Relaxed structures from a DFT study of a neutral Al atom on C's site in H-covered diamond(110)

They can include metastable forms and reference structures, such as a clean host or a free molecule. Learned potentials proposed many of the starting structures, and made any amorphous part.

A slab (AlC191H48, net moment 1 μB), relaxed in r2SCAN+rVV10 with the first 48 atoms held:
240
Lattice="10.0618 0 0 0 10.6722 0 0 0 22.5" pbc="T T F"
H 0 0.266 6
H 2.515 0.266 6
H 5.031 0.266 6
H 7.546 0.266 6
H 1.258 2.402 6
H 3.773 2.402 6
H 6.289 2.402 6
H 8.804 2.402 6
H 0 3.823 6
H 2.515 3.823 6
H 5.031 3.823 6
H 7.546 3.823 6
H 1.258 5.96 6
H 3.773 5.96 6
H 6.289 5.96 6
H 8.804 5.96 6
H 0 7.381 6
H 2.515 7.381 6
H 5.031 7.381 6
H 7.546 7.381 6
H 1.258 9.517 6
H 3.773 9.517 6
H 6.289 9.517 6
H 8.804 9.517 6
C 0 0.889 6.882
C 2.515 0.889 6.882
C 5.031 0.889 6.882
C 7.546 0.889 6.882
C 1.258 1.779 6.882
C 3.773 1.779 6.882
C 6.289 1.779 6.882
C 8.804 1.779 6.882
C 0 4.447 6.882
C 2.515 4.447 6.882
C 5.031 4.447 6.882
C 7.546 4.447 6.882
C 1.258 5.336 6.882
C 3.773 5.336 6.882
C 6.289 5.336 6.882
C 8.804 5.336 6.882
C 0 8.004 6.882
C 2.515 8.004 6.882
C 5.031 8.004 6.882
C 7.546 8.004 6.882
C 1.258 8.893 6.882
C 3.773 8.893 6.882
C 6.289 8.893 6.882
C 8.804 8.893 6.882
C 1.256 2.667 8.13
C 3.768 2.669 8.13
C 6.294 2.669 8.13
C 8.806 2.667 8.13
C 0 3.555 8.131
C 2.514 3.554 8.131
C 5.031 3.572 8.097
C 7.548 3.554 8.131
C 1.257 6.228 8.129
C 8.805 6.228 8.129
C 3.753 6.253 8.118
C 6.309 6.253 8.118
C 0 7.111 8.13
C 2.508 7.124 8.123
C 5.031 7.122 8.128
C 7.554 7.124 8.123
C 1.253 9.775 8.126
C 3.771 9.779 8.13
C 6.291 9.779 8.13
C 8.809 9.775 8.126
C 0 10.665 8.128
C 2.506 10.655 8.123
C 5.031 10.666 8.13
C 7.556 10.655 8.123
C 5.03 4.569 9.22
C 0 0.879 9.392
C 2.494 0.854 9.377
C 5.031 0.872 9.396
C 7.568 0.853 9.377
C 3.744 1.744 9.386
C 6.319 1.744 9.386
C 1.252 1.771 9.39
C 8.81 1.771 9.39
C 0 4.445 9.394
C 2.515 4.447 9.389
C 7.546 4.446 9.39
C 1.258 5.335 9.394
C 8.804 5.335 9.394
C 3.765 5.37 9.362
C 6.296 5.37 9.362
C 0 7.997 9.395
C 2.513 8.003 9.395
C 5.031 8.005 9.395
C 7.549 8.003 9.395
C 1.255 8.888 9.395
C 3.772 8.891 9.395
C 6.29 8.891 9.395
C 8.807 8.888 9.395
C 3.579 2.508 10.661
C 6.481 2.508 10.661
C 1.233 2.659 10.659
C 8.829 2.659 10.659
C 2.492 3.549 10.661
C 7.57 3.548 10.66
C 0 3.557 10.658
Al 5.032 3.571 10.675
C 1.26 6.221 10.66
C 3.776 6.231 10.664
C 6.286 6.23 10.664
C 8.802 6.221 10.659
C 0 7.109 10.659
C 2.516 7.114 10.661
C 5.031 7.118 10.662
C 7.546 7.114 10.661
C 1.253 9.771 10.659
C 3.771 9.774 10.66
C 6.291 9.774 10.66
C 8.809 9.771 10.659
C 0 10.667 10.659
C 2.508 10.657 10.659
C 5.031 10.663 10.659
C 7.554 10.657 10.659
C 0 0.879 11.925
C 2.494 0.854 11.942
C 5.031 0.873 11.923
C 7.568 0.854 11.943
C 3.745 1.746 11.937
C 6.318 1.745 11.937
C 1.252 1.771 11.927
C 8.81 1.771 11.927
C 0 4.445 11.923
C 2.515 4.447 11.933
C 7.546 4.447 11.933
C 1.258 5.335 11.925
C 8.803 5.335 11.925
C 0 7.996 11.923
C 2.513 8.003 11.926
C 5.031 8.005 11.927
C 7.549 8.003 11.926
C 1.254 8.887 11.924
C 3.772 8.891 11.924
C 6.29 8.891 11.924
C 8.808 8.887 11.924
C 3.765 5.371 11.969
C 6.297 5.37 11.968
C 5.03 4.57 12.131
C 1.256 2.665 13.185
C 3.768 2.669 13.197
C 6.294 2.669 13.197
C 8.806 2.665 13.185
C 0 3.557 13.184
C 2.514 3.558 13.19
C 7.547 3.558 13.19
C 1.257 6.226 13.188
C 8.805 6.225 13.188
C 3.753 6.253 13.211
C 6.308 6.253 13.211
C 0 7.112 13.187
C 2.506 7.129 13.201
C 5.031 7.126 13.196
C 7.555 7.129 13.2
C 1.251 9.77 13.191
C 3.771 9.776 13.187
C 6.291 9.776 13.187
C 8.81 9.77 13.191
C 0 10.666 13.186
C 2.505 10.655 13.194
C 5.031 10.667 13.185
C 7.557 10.655 13.194
C 5.031 3.581 13.255
C 0 0.89 14.446
C 5.031 0.892 14.447
C 1.256 1.773 14.446
C 8.805 1.773 14.446
C 0 4.449 14.447
C 2.512 0.888 14.45
C 7.55 0.888 14.45
C 3.771 1.774 14.452
C 6.291 1.774 14.452
C 5.031 4.449 14.518
C 2.514 4.45 14.457
C 7.548 4.45 14.456
C 1.257 5.333 14.45
C 3.769 5.339 14.473
C 6.293 5.339 14.473
C 8.805 5.333 14.45
C 0 8.002 14.453
C 2.508 8.014 14.458
C 5.031 8.012 14.456
C 7.554 8.014 14.458
C 1.252 8.889 14.455
C 3.771 8.892 14.453
C 6.29 8.892 14.453
C 8.81 8.889 14.455
C 1.255 2.683 15.679
C 3.768 2.679 15.694
C 6.293 2.679 15.694
C 8.806 2.683 15.679
C 0 3.537 15.677
C 2.512 3.536 15.685
C 5.031 3.532 15.735
C 7.549 3.536 15.685
C 1.256 6.243 15.683
C 8.805 6.243 15.683
C 3.768 6.253 15.698
C 6.294 6.253 15.698
C 0 7.093 15.683
C 2.51 7.103 15.69
C 5.031 7.103 15.69
C 7.552 7.103 15.689
C 1.253 9.803 15.683
C 3.772 9.804 15.682
C 6.29 9.804 15.682
C 8.808 9.803 15.683
C 0 10.658 15.681
C 2.512 10.654 15.683
C 5.031 10.656 15.68
C 7.549 10.653 15.683
H 0 0.586 16.594
H 2.51 0.578 16.598
H 5.031 0.584 16.593
H 7.551 0.578 16.598
H 1.252 2.085 16.593
H 3.749 2.072 16.602
H 6.313 2.072 16.602
H 8.81 2.085 16.593
H 0 4.134 16.593
H 2.509 4.132 16.602
H 7.553 4.132 16.602
H 1.257 5.644 16.598
H 8.805 5.644 16.598
H 3.77 5.66 16.618
H 6.292 5.66 16.618
H 0 7.692 16.598
H 2.499 7.701 16.605
H 5.031 7.705 16.603
H 7.562 7.7 16.605
H 1.251 9.207 16.599
H 3.773 9.206 16.597
H 6.288 9.206 16.597
H 8.811 9.207 16.599
H 5.031 4.091 16.678

A slab (AlC191H47), relaxed in r2SCAN+rVV10 with the first 48 atoms held:
239
Lattice="10.0618 0 0 0 10.6722 0 0 0 22.5" pbc="T T F"
H 0 0.266 6
H 2.515 0.266 6
H 5.031 0.266 6
H 7.546 0.266 6
H 1.258 2.402 6
H 3.773 2.402 6
H 6.289 2.402 6
H 8.804 2.402 6
H 0 3.823 6
H 2.515 3.823 6
H 5.031 3.823 6
H 7.546 3.823 6
H 1.258 5.96 6
H 3.773 5.96 6
H 6.289 5.96 6
H 8.804 5.96 6
H 0 7.381 6
H 2.515 7.381 6
H 5.031 7.381 6
H 7.546 7.381 6
H 1.258 9.517 6
H 3.773 9.517 6
H 6.289 9.517 6
H 8.804 9.517 6
C 0 0.889 6.882
C 2.515 0.889 6.882
C 5.031 0.889 6.882
C 7.546 0.889 6.882
C 1.258 1.779 6.882
C 3.773 1.779 6.882
C 6.289 1.779 6.882
C 8.804 1.779 6.882
C 0 4.447 6.882
C 2.515 4.447 6.882
C 5.031 4.447 6.882
C 7.546 4.447 6.882
C 1.258 5.336 6.882
C 3.773 5.336 6.882
C 6.289 5.336 6.882
C 8.804 5.336 6.882
C 0 8.004 6.882
C 2.515 8.004 6.882
C 5.031 8.004 6.882
C 7.546 8.004 6.882
C 1.258 8.893 6.882
C 3.773 8.893 6.882
C 6.289 8.893 6.882
C 8.804 8.893 6.882
C 5.031 -0.001 8.128
C 1.258 2.67 8.125
C 3.774 2.67 8.128
C 6.288 2.67 8.128
C 8.804 2.67 8.125
C 0 3.555 8.124
C 2.516 3.555 8.126
C 5.031 3.555 8.126
C 7.546 3.555 8.126
C 1.258 6.227 8.125
C 3.773 6.227 8.125
C 6.288 6.227 8.125
C 8.804 6.227 8.125
C 0 7.113 8.124
C 2.516 7.113 8.124
C 5.031 7.113 8.125
C 7.546 7.113 8.124
C 1.258 9.785 8.124
C 3.774 9.785 8.126
C 6.288 9.786 8.126
C 8.804 9.785 8.124
C 0 10.671 8.124
C 2.516 10.671 8.126
C 7.546 10.671 8.126
C 0 0.89 9.382
C 2.516 0.89 9.385
C 5.031 0.891 9.39
C 7.545 0.89 9.385
C 1.258 1.779 9.383
C 3.774 1.779 9.391
C 6.288 1.779 9.391
C 8.804 1.779 9.383
C 0 4.445 9.382
C 2.516 4.445 9.384
C 5.031 4.445 9.384
C 7.546 4.445 9.384
C 1.258 5.335 9.382
C 3.774 5.335 9.383
C 6.288 5.335 9.383
C 8.803 5.335 9.382
C 0 8.004 9.381
C 2.516 8.005 9.382
C 5.031 8.005 9.383
C 7.546 8.005 9.382
C 1.258 8.894 9.381
C 3.774 8.895 9.384
C 6.288 8.895 9.384
C 8.804 8.894 9.381
C 0 0.001 10.637
C 2.517 0.002 10.643
C 5.031 0.004 10.65
C 7.545 0.002 10.643
C 1.258 2.666 10.64
C 8.803 2.666 10.64
C 0 3.556 10.638
C 2.516 3.555 10.645
C 5.031 3.557 10.646
C 7.546 3.555 10.645
C 1.259 6.224 10.638
C 3.773 6.225 10.638
C 6.289 6.225 10.638
C 8.803 6.224 10.638
C 0 7.113 10.636
C 2.516 7.115 10.638
C 5.031 7.115 10.64
C 7.546 7.115 10.638
C 1.258 9.784 10.638
C 3.774 9.786 10.644
C 6.288 9.786 10.644
C 8.804 9.784 10.638
C 3.774 2.668 10.654
C 6.288 2.668 10.654
C 0 0.886 11.895
C 2.516 0.889 11.905
C 5.031 0.894 11.918
C 7.545 0.889 11.905
C 1.258 1.776 11.898
C 3.774 1.78 11.924
C 6.288 1.78 11.924
C 8.804 1.776 11.898
C 0 4.444 11.892
C 2.516 4.443 11.901
C 5.031 4.443 11.9
C 7.546 4.443 11.901
C 1.259 5.333 11.894
C 3.772 5.335 11.895
C 6.29 5.335 11.895
C 8.803 5.333 11.894
C 0 8.002 11.89
C 2.514 8.01 11.892
C 5.031 8.008 11.896
C 7.548 8.01 11.892
C 1.257 8.893 11.89
C 3.774 8.898 11.9
C 6.287 8.898 11.9
C 8.805 8.893 11.89
C 0 3.557 13.147
C 1.258 6.226 13.146
C 3.76 6.239 13.138
C 6.302 6.239 13.138
C 8.804 6.226 13.146
C 0 7.11 13.144
C 2.512 7.122 13.143
C 5.031 7.118 13.149
C 7.55 7.122 13.143
C 1.257 9.774 13.148
C 8.805 9.774 13.148
C 0 10.663 13.148
C 5.031 0.01 13.179
C 1.256 2.662 13.153
C 3.772 2.672 13.2
C 6.29 2.672 13.2
C 8.806 2.662 13.153
C 2.513 3.555 13.166
C 5.031 3.564 13.181
C 7.548 3.555 13.166
C 3.774 9.784 13.164
C 6.287 9.784 13.164
C 2.512 10.666 13.159
C 7.55 10.666 13.159
C 0 0.875 14.406
C 2.502 0.873 14.425
C 7.56 0.873 14.425
C 1.245 1.764 14.41
C 8.817 1.764 14.41
C 2.506 4.445 14.418
C 7.556 4.445 14.418
C 0 4.458 14.397
C 5.031 4.533 14.369
C 1.257 5.337 14.405
C 8.805 5.337 14.405
C 3.766 5.352 14.388
C 6.296 5.352 14.388
C 0 7.995 14.4
C 2.516 8.001 14.41
C 5.031 8.004 14.412
C 7.546 8.001 14.41
C 1.254 8.875 14.404
C 3.774 8.886 14.42
C 6.288 8.886 14.42
C 8.808 8.875 14.404
C 5.031 0.903 14.466
C 3.752 1.771 14.48
C 6.31 1.771 14.48
C 1.2 2.69 15.622
C 8.862 2.69 15.622
C 0 3.549 15.612
C 1.253 6.242 15.64
C 3.772 6.241 15.623
C 6.29 6.241 15.623
C 8.809 6.242 15.64
C 0 7.096 15.635
C 2.512 7.089 15.649
C 5.031 7.087 15.645
C 7.549 7.089 15.649
C 1.248 9.769 15.633
C 8.814 9.77 15.633
C 0 10.63 15.635
C 2.495 10.617 15.646
C 7.567 10.617 15.646
C 2.42 3.531 15.665
C 7.641 3.531 15.665
C 3.77 9.788 15.658
C 6.292 9.788 15.658
C 5.031 10.648 15.676
C 3.545 2.566 15.823
C 6.517 2.566 15.823
Al 5.031 3.607 16.011
H 1.184 2.103 16.546
H 8.878 2.103 16.546
H 0 4.136 16.535
H 3.793 5.593 16.536
H 6.269 5.593 16.536
H 0 7.695 16.548
H 1.24 9.171 16.547
H 8.822 9.171 16.547
H 0 0.549 16.555
H 2.453 0.514 16.572
H 7.609 0.514 16.572
H 5.031 0.578 16.591
H 3.315 1.896 16.639
H 6.746 1.896 16.639
H 2.35 4.151 16.564
H 7.712 4.151 16.565
H 1.241 5.648 16.556
H 8.821 5.648 16.556
H 2.515 7.687 16.563
H 5.031 7.681 16.562
H 7.547 7.687 16.563
H 3.766 9.185 16.57
H 6.296 9.185 16.57
